Computed values

With finite-field PBEsol, we obtain for those unreacted O-H bonds that were held in place (2 per cell) around the step O-H* + RuCp2 → O-Ru(C5H5)* + CpH on hydroxylated m-HfO2(-111) with 2.3 terminal and 2.3 bridging OH groups per nm² (simulation cell of 1.3 nm²) (remark: not checked against measurements; the product may have lower forms; each bond is taken as a local mode) a total IR int. of their str. modes (after step, out-of-plane E-field) of 25 km/mol.
With rev-vdW-DF2//r²SCAN+rVV10, we obtain for the ligand transfer F* + TiBr4 → Br* + TiFBr3, which hands Br to a top Zn atom (originally bonded to 4 F and 1 O) on fluorinated (10-10) facet of wurtzite-phase ZnO carrying 11.9 F per square nanometre (cell area 1.34 nm²) (remark: r2SCAN+rVV10 missed its lab check on barriers; a higher saddle may lie on the way; a ligand has nearly transferred in the adsorbed state; a lower path may exist; the barrier may be largely the molecule's release from another site; the surface is metastable, as it has a lower form) an activation barrier relative to the adsorbed state of 0.45 eV and a highest overall barrier between any state and a later state, with the desorption step counted of 0.45 eV.
Calculations on the band of the bend of OH bonded to Si (one mode per cell) at the reacting site before the step O-H* + (O)2HfCl2* → (O)3HfCl* + HCl (earlier: HfCl4 binds at O-H and loses Cl as HCl, then the grafted group loses Cl as HCl to another O-H) on amorphous SiO2 surface with 4.1 OH groups per nm² (simulation cell of 1.5 nm²) with r²SCAN+rVV10 (remark: one small patch, and a learned potential made the glass) yield a weight of the assigned motion in the band of 77 %.
Calculations on β-Ga2O3 (C2/m) with I on 5.56% of the O sites (3.2×10²¹ cm⁻³) (periodic array of neutral dopants, site beside 3 Ga (1 of them tetrahedral), at the undoped r2SCAN lattice, no spin-orbit coupling) with HSE06 on r²SCAN geometries (remark: not checked against measurements) yield a cell volume times rms matrix element of the dopant potential between conduction states separated by 0.87 Å⁻¹ and lying 1.74 eV from the band edge of 86 eV Å³.
With r²SCAN+rVV10, we obtain for a free-standing (011) film of 8 cation layers cut from polar orthorhombic (Pca21) Hf0.5Zr0.5O2 (polar axis c, Hf and Zr in alternate planes, with 3 H2O taken up on each face and 1 × (H⁺ taken off on the positive face and H⁺ added on the negative face) per 37 Å² cell) (remark: not checked against measurements) a mean bond length of oxygen with 2 cation neighbours on the positively polarised face of 2.01 Å and an average Bader charge on O atoms bonded to 2 cations at the positively polarized surface of -1.28 e.
Calculations on interstitial chlorine diffusion in tetragonal tungsten disilicide in I4/mmm, No. 139 (direction of maximum diffusivity, which lies in the (001) plane) with r²SCAN+rVV10 + harmonic transition-state theory on rescaled r²SCAN geometries and vibrations (remark: not checked against measurements; most of the impurity would be trapped at vacancies, so a measured diffusivity would be lower) yield a common logarithm of the diffusion constant in m² s⁻¹ at 100 °C of -27.5, a common logarithm of the diffusion constant in m² s⁻¹ at 400 °C of -18.1, a common logarithm of the diffusion constant in m² s⁻¹ at 800 °C of -13.7, an Arrhenius activation energy E_a of diffusion at 400 °C of 1.57 eV and a log₁₀ of the diffusivity prefactor in m²/s at 400 °C of -6.4.
With r²SCAN ΔSCF on r²SCAN+rVV10 geometries, we obtain for a surface Al atom (bonded to 7 Al, and to Cl of the adsorbate; 0.3 Å above the adsorbate-free surface's top heavy atom) beside intact adsorbed WCl5 on adsorbate-free Al (111) facet (coverage = 0.91/nm2) (remark: its lab check passed, but had no case like this; may be in another magnetic state) a BE(Al 2p3/2) relative to the Fermi edge with single-line experimental calibration of 72.78 eV, an aluminum 2p3/2 core-electron binding energy shift (ΔCEBE) from the same level in the substrate of 0.13 eV, an initial-state part of BE(Al 2p3/2) − BE(substrate Al 2p3/2) of 0.47 eV and an Al 2p3/2 XPS shift due to final-state effects, measured from the substrate's own peak of -0.34 eV.
Calculations on one Ti atom on free-standing pristine monolayer 1H-WSe2, at 4% biaxial tension (where it lands) with r²SCAN+rVV10 (remark: this method missed its lab check) yield an atom-to-midplane distance of the sheet of 3.04 Å.
Calculations on an O atom (neighbours Ga at 1.83 Å (which has 4 O), Zn at 2.02 Å (4 O), In at 2.09 Å (5 O); 2.58 Å from the defect) at an O vacancy (charge +2; the missing O was bonded to 2 In, 1 Ga and 1 Zn; nearest metals Zn at 2.2 Å, Ga at 2.3 Å, In at 2.5 Å, In at 2.5 Å and Ga at 3.2 Å) in a-InGaZnO (In:Ga:Zn = 4:1:1) (1 eV broadening, energies calibrated against the measured ZnO peak) with r²SCAN with a full core hole (remark: not checked against measurements; a learned potential made the glass; includes a lasting rearrangement of the glass) yield an O K-edge XAS peak cross-section (1st of 2 peaks) of 1.05 Mb and a σ_abs at O K-edge peak 2 of 2 of 0.40 Mb.
Calculations on a recoiling Si atom in Si2N2O (sinoite structure, axes c < b < a, bonded to 3 N and 1 O, 200-atom cell at 0 K, kicked along [-1 -0.34 0.94], 36° from pointing at a bonded neighbour, on a line that passes 0.9 Å from the N atom 3.8 Å ahead, one trajectory after a recoil of 32.6 eV) with r²SCAN molecular dynamics yield a recoil atom displacement after 3.76 fs of 0.54 Å, a recoil atom displacement after 5.31 fs of 0.73 Å, a recoil atom displacement after 7.89 fs of 1.01 Å, a recoil atom displacement after 10.9 fs of 1.30 Å, a recoil atom displacement after 16.58 fs of 1.80 Å and a recoil atom displacement after 24.26 fs of 2.42 Å.
Calculations on an O atom (bonded to 2 In and 1 Ga; 2.58 Å from the defect) at two interstitial H from a split H2 (charge 0; as one H on metal and a hydroxyl; the metals nearest to either H are In at 1.8 Å, Ga at 2.6 Å, In at 2.7 Å, In at 2.7 Å and In at 2.8 Å) in amorphous In-Ga oxide (In:Ga = 2:1) with LAK on r²SCAN geometries (remark: such values missed their lab check; a learned potential made the glass) yield a NQCC C_Q for ¹⁷O of 4.14 MHz.
Calculations on the reactant complex of the gas-phase abstraction Ti(N(CH3)2)2Cl2 + CH3 → Ti(CH3NCH2)(N(CH3)2)Cl2 + CH4 (doublet state) with ωB97M-V//ωB97X-D3(BJ) (remark: not checked against measurements) yield a relative enthalpy at 298 K (vs. separated reactants) of -5.2 kJ/mol.